Calculated properties

CuRhO(AsO4) (C2/c) / DFT-r2SCAN / E_f: -1.0 eV per atom
LiCa3OsO6 (R-3c) / DFT-r2SCAN / E_f: -2.5 eV per atom
cubic BaF2 / DFT-r2SCAN / E_f: -4.2 eV per atom; vs lab value: formation enthalpy -1207.1 kJ/mol (298 K)
β-CaB4O7 / DFT-r2SCAN / E_f: -2.8 eV per atom; vs lab value: CaB4O7 (P21/c): formation enthalpy -798.8 kcal/mol (single crystal, 298 K)